First-principles data

formula & method & remark & dissociation energy at 0 K [eV] \\
\hline
fragmentation of gaseous TiCl3Br⁺ to TiCl3⁺ and a neutral Br atom & ωB97M-V//ωB97X-D3(BJ) & not checked against measurements & 1.26 \\